Calculated properties

At the r²SCAN+rVV10 level, BuNH2 adsorbed on α-cristobalite SiO2(101) with 4.9 single silanols per nm² (adsorbed as the whole molecule, 0.61 per square nanometre) shows a shortest O-H···N hydrogen bond length, from surface H to acceptor N of 1.50 Å and a largest Δr(C–N) upon adsorption of 0.017 Å.